Computed values

| Formula | Symmetry | System | Theory | Remark | Result | expt. |
|---|---|---|---|---|---|---|
| 1T-SnSSe | - | 2D sheet, number of layers: 3 | DFT (LDA) | - | cleavage energy 0.20 J/m2 | - |
| ordered SrHf0.5Ti0.5O3 | I4/m | - | MACE-MPA-0 (machine-learned potential) | - | lowest optical phonon at the zone centre (negative if imaginary) -39.79 cm⁻¹ | - |
| ordered In0.5Ga0.5S0.5Se0.5 | R3m | 2D sheet, number of layers: 2 | LDA (VWN) | - | theoretical smallest direct gap 1.040 eV | - |
| corundum-type In2O3 | R-3c | Si substituting for In, 1 in 12 | DFT-PBEsol | - | substitution energy -1.44 eV | - |
| BiSb5Te9 | Cm | 2D sheet, number of layers: 2 | PET-OMat-S+D3(BJ) (machine-learned potential) | - | cleavage energy 0.39 J/m2 | - |
| pilsenite (Bi4Te3) | R-3m | neutral N interstitial defect (N_i), in the tellurium-rich limit, using a cell of 28 atoms | PBE+D3(BJ) | - | formation energy 2.53 eV | - |
| GaSBr | Pmmn | Se-on-Br substitution (SeBr), substituted fraction x = 1/8 | PBE+D3(BJ) | - | lattice constant a 3.554 Å; lattice constant b 5.053 Å; lattice constant c 7.523 Å; mean distance from the doped site to its 2 nearest neighbours 2.496 Å; change in volume per atom -2.078 % | - |
| zirconia | - | (010) thin film, thickness ≈ 8 Å, Ti substituted for the outermost Zr | DFT (LDA) | - | ionization potential 5.14 eV | - |
| Be3CuO4 | Amm2 | N-on-O substitution (NO) (next to 4 Be), substituted fraction x = 1/16 | DFT-r2SCAN | - | density of states within about 0.4 eV of the Fermi level 0.247 states/eV per atom; spin polarisation near the Fermi level -83.69 %; net spin moment of the cell 5 μB; largest spin moment on one atom 0.701 μB | - |
| MoOS | P4/nmm | 2D sheet, thickness 1 layer | PBE+D3(BJ) | - | formation energy -0.84 eV/atom | - |
| M'-lutetium tantalate(010) | P2/c | 10.8 Å thick | DFT-r2SCAN | - | ionization potential 8.03 eV | - |
| MnCoPb | P6_3/mmc | - | DFT-PBE | - | volume 16.2 Å³/atom | - |
| TaMoS4 | Cm | - | revPBE | - | density of states within about 0.2 eV of the Fermi level 0.445 states/eV per atom | - |
| Sn2Si3Ge5 | Imm2 | - | DFT-PBE | - | bulk modulus 59 GPa | - |
| hafnium oxide | - | (101) thin film, thickness ≈ 9 Å, S substituted for the outermost O | DFT-PBE | - | theoretical band gap 2.51 eV | - |
| ordered GaP0.6As0.4(11-20) | R3m | 5.9 Å thick | DFT (LDA) | - | electron affinity 5.00 eV | - |
| GaAlP2 | P3m1 | (11-20) surface, 7.6 Å film | HSE06@PBE | - | electron affinity 3.61 eV | - |
| quartz (silica) | P3_121 | - | HSEsol | - | theoretical band gap 7.46 eV | band gap = 9.0 eV (quartz, approximate) |
| InGaAlP3(11-20) | P3m1 | 5.9 Å thick | DFT-r2SCAN | - | electron affinity 4.90 eV | - |
| ordered GaSe0.5S0.5 | P-3m1 | 2D sheet, number of layers: 4 | PBE+D3(BJ) | - | cleavage energy 0.32 J/m2 | - |
| RuCu2Al3 | Pmma | Pb-on-Al substitution (PbAl) (next to 6 Al, 4 Cu and 4 Ru), substituted fraction x = 1/12 | WC | - | density of states within about 0.4 eV of the Fermi level 0.345 states/eV per atom | - |
| lead metaantimonate(11-20) | P-31m | 8.1 Å thick | DFT-HSE06 | - | electron affinity 4.63 eV | - |
| Cd4Se2STe | Pm | - | AM05 | - | formation energy -0.52 eV/atom | - |
| Sc3Hf3FeTe2 | Amm2 | - | DFT-PBE | - | density 8.505 g/cm³ | - |
| CaMg3H8 | Immm | Ga-on-Mg substitution (GaMg) (site 1 of 2), substituted fraction x = 1/6 | SevenNet-0 (machine-learned potential) | - | substitution energy 1.47 eV | - |
| HfTaSe4 | C2/m | 2D sheet, number of layers: 3 | DFT (LDA) | - | density of states within about 0.2 eV of the Fermi level 0.390 states/eV per atom | - |
| CdZn5S3Se3 | P3m1 | - | DFT-PBEsol | - | elastic constant C13 42.11 GPa; elastic constant C33 130.5 GPa; elastic constant C44 21.97 GPa; Poisson's ratio (Hill average) 0.326 | - |
| ordered Sn0.375Ge0.625 | P-43m | - | LAK | - | density of states within about 0.4 eV of the Fermi level 0.029 states/eV per atom | - |
| NiCu2 | Fm-3m | (111) surface, 15.9 Å film | DFT-PBE | - | work function 4.99 eV | - |
| zinc-blende mercury selenide(110) | F-43m | 11.1 Å thick | PBE+D3(BJ) | doubtful: it includes the strain energy of another functional's geometry | surface energy 0.36 J/m2 | - |
| W5Mo2(100) | Fmmm | 7.9 Å thick | DFT-r2SCAN | - | density of states within about 0.2 eV of the Fermi level 0.905 states/eV per atom | - |
| NaNO2 | Imm2 | neutral Na vacancy, 32-atom cell, from the pure elements | PBE+D3(BJ) | doubtful: it includes the strain energy of another functional's geometry | formation energy 4.23 eV | - |